Relaxed structures from a DFT study of CHC(O)O adsorbed on Rh(100)

They can include metastable forms and reference structures, such as a clean host or a free molecule. Learned potentials proposed many of the starting structures, and made any amorphous part.

A slab (C2HO2Rh80), relaxed in rev-vdW-DF2 with the first 48 atoms held:
85
Lattice="10.7803 0 0 0 10.7803 0 0 0 25" pbc="T T F"
Rh 0 0 6
Rh 2.695 0 6
Rh 5.39 0 6
Rh 8.085 0 6
Rh 0 2.695 6
Rh 2.695 2.695 6
Rh 5.39 2.695 6
Rh 8.085 2.695 6
Rh 0 5.39 6
Rh 2.695 5.39 6
Rh 5.39 5.39 6
Rh 8.085 5.39 6
Rh 0 8.085 6
Rh 2.695 8.085 6
Rh 5.39 8.085 6
Rh 8.085 8.085 6
Rh 1.347 1.347 7.906
Rh 4.043 1.347 7.906
Rh 6.738 1.347 7.906
Rh 9.433 1.347 7.906
Rh 1.347 4.043 7.906
Rh 4.043 4.043 7.906
Rh 6.738 4.043 7.906
Rh 9.433 4.043 7.906
Rh 1.347 6.738 7.906
Rh 4.043 6.738 7.906
Rh 6.738 6.738 7.906
Rh 9.433 6.738 7.906
Rh 1.347 9.433 7.906
Rh 4.043 9.433 7.906
Rh 6.738 9.433 7.906
Rh 9.433 9.433 7.906
Rh 0 0 9.811
Rh 2.695 0 9.811
Rh 5.39 0 9.811
Rh 8.085 0 9.811
Rh 0 2.695 9.811
Rh 2.695 2.695 9.811
Rh 5.39 2.695 9.811
Rh 8.085 2.695 9.811
Rh 0 5.39 9.811
Rh 2.695 5.39 9.811
Rh 5.39 5.39 9.811
Rh 8.085 5.39 9.811
Rh 0 8.085 9.811
Rh 2.695 8.085 9.811
Rh 5.39 8.085 9.811
Rh 8.085 8.085 9.811
Rh 6.734 1.35 11.727
Rh 9.433 1.345 11.731
Rh 1.351 1.35 11.728
Rh 4.043 1.353 11.738
Rh 1.339 4.047 11.743
Rh 4.043 4.037 11.737
Rh 6.746 4.047 11.742
Rh 9.433 4.045 11.734
Rh 1.336 6.726 11.744
Rh 4.043 6.737 11.729
Rh 6.749 6.726 11.744
Rh 9.433 6.746 11.738
Rh 1.353 9.431 11.722
Rh 4.043 9.433 11.724
Rh 6.733 9.431 11.722
Rh 9.433 9.436 11.726
Rh 0.007 8.108 13.546
Rh 8.078 8.108 13.546
Rh 0.007 10.772 13.544
Rh 8.078 10.772 13.544
Rh 2.685 2.689 13.558
Rh 5.401 2.689 13.558
Rh 8.094 2.685 13.634
Rh 10.77 2.685 13.634
Rh 0.061 5.4 13.619
Rh 2.708 5.392 13.553
Rh 5.378 5.391 13.553
Rh 8.025 5.4 13.618
Rh 2.696 8.088 13.554
Rh 5.389 8.088 13.554
Rh 2.693 10.779 13.553
Rh 5.392 10.779 13.553
O 9.432 5.294 15.15
C 9.431 2.849 15.164
H 9.432 1.986 15.848
C 9.433 4.126 15.914
O 9.437 4.212 17.12

A slab (C2HO2Rh80), relaxed in rev-vdW-DF2 with the first 48 atoms held:
85
Lattice="10.7803 0 0 0 10.7803 0 0 0 25" pbc="T T F"
Rh 0 0 6
Rh 2.695 0 6
Rh 5.39 0 6
Rh 8.085 0 6
Rh 0 2.695 6
Rh 2.695 2.695 6
Rh 5.39 2.695 6
Rh 8.085 2.695 6
Rh 0 5.39 6
Rh 2.695 5.39 6
Rh 5.39 5.39 6
Rh 8.085 5.39 6
Rh 0 8.085 6
Rh 2.695 8.085 6
Rh 5.39 8.085 6
Rh 8.085 8.085 6
Rh 1.347 1.347 7.906
Rh 4.043 1.347 7.906
Rh 6.738 1.347 7.906
Rh 9.433 1.347 7.906
Rh 1.347 4.043 7.906
Rh 4.043 4.043 7.906
Rh 6.738 4.043 7.906
Rh 9.433 4.043 7.906
Rh 1.347 6.738 7.906
Rh 4.043 6.738 7.906
Rh 6.738 6.738 7.906
Rh 9.433 6.738 7.906
Rh 1.347 9.433 7.906
Rh 4.043 9.433 7.906
Rh 6.738 9.433 7.906
Rh 9.433 9.433 7.906
Rh 0 0 9.811
Rh 2.695 0 9.811
Rh 5.39 0 9.811
Rh 8.085 0 9.811
Rh 0 2.695 9.811
Rh 2.695 2.695 9.811
Rh 5.39 2.695 9.811
Rh 8.085 2.695 9.811
Rh 0 5.39 9.811
Rh 2.695 5.39 9.811
Rh 5.39 5.39 9.811
Rh 8.085 5.39 9.811
Rh 0 8.085 9.811
Rh 2.695 8.085 9.811
Rh 5.39 8.085 9.811
Rh 8.085 8.085 9.811
Rh 6.742 1.339 11.747
Rh 9.425 1.337 11.737
Rh 1.349 1.351 11.723
Rh 4.041 1.355 11.719
Rh 1.351 4.043 11.721
Rh 4.045 4.043 11.73
Rh 6.732 4.043 11.731
Rh 9.438 4.043 11.721
Rh 1.349 6.734 11.723
Rh 4.041 6.73 11.719
Rh 6.742 6.746 11.747
Rh 9.425 6.749 11.737
Rh 1.347 9.433 11.728
Rh 4.045 9.433 11.728
Rh 6.747 9.433 11.742
Rh 9.418 9.433 11.769
Rh 2.699 0.005 13.545
Rh 8.088 2.722 13.546
Rh 8.088 5.363 13.546
Rh 2.698 8.08 13.545
Rh 0.032 0.01 13.55
Rh 8.125 0.086 13.643
Rh 0.008 2.7 13.55
Rh 2.698 2.692 13.552
Rh 5.38 2.688 13.555
Rh 0.008 5.386 13.55
Rh 2.698 5.393 13.552
Rh 5.38 5.397 13.555
Rh 8.125 7.999 13.643
Rh 0.032 8.076 13.55
Rh 5.383 8.101 13.634
Rh 5.383 10.765 13.634
C 5.83 9.433 15.104
C 7.277 9.433 15.49
O 7.89 8.305 15.678
O 7.889 10.562 15.678
H 5.125 9.433 15.954
